Calculated properties

Crystal	Space group	Case	Theory	Remark	Result
ZrO$_{2}$ in the tetragonal P42/nmc phase with 6.25% aluminum and 6.25% vanadium substitution on the cation sublattice	-	stress-free, one quasi-random Zr28Al2V2O64 cell	r2SCAN+rVV10	not checked against measurements; the tetragonal cell is distorted, and is tetragonal only on average	shortest cell edge in the pseudocubic setting 5.065 angstrom; middle pseudocubic lattice parameter 5.077 angstrom; longest pseudocubic lattice constant 5.213 angstrom
amorphous HfO2 with 6.7 OH per nm²	-	S atom (bonded to H and C, and to Hf of the surface) of intact adsorbed PhSH, coverage 0.84 per nm²	HSE06 ΔSCF on r2SCAN+rVV10 geometries	not checked against measurements; one small patch, and a learned potential made the glass	core-level S 2p3/2 binding-energy shift (relative to S bonded to H and C in gaseous PhSH) -0.63 eV
ScGe2	Cmcm	(001) top surface, current in that plane and perpendicular to [100], single crystal with fully diffuse surfaces	r2SCAN + a Boltzmann size-effect model	not checked against measurements; its bulk resistivity comes from a calculation that missed its lab check	resistivity at 295 K for a film thickness of 5 nm 51.0 μΩ cm; resistivity at 295 K for a film thickness of 10 nm 41.8 μΩ cm; resistivity at 295 K for a film thickness of 20 nm 36.4 μΩ cm
bare Mo(110)	-	bis(ethylcyclopentadienyl)ruthenium adsorbed on a full inhibitor layer of pyridine (bound by pyridine → C5H4N* + ½ H2; 4.6 per nm²), 1.54 nm² cell	transition-state theory on rev-vdW-DF2//r2SCAN+rVV10	not checked against measurements; with estimated vibrations	activation energy for molecular desorption from the Arrhenius equation at 250 °C 0.55 eV; log10[k$_{des}$,mol (s⁻¹)] at 150 °C 11.6; log10[k$_{des}$,mol (s⁻¹)] at 250 °C 12.9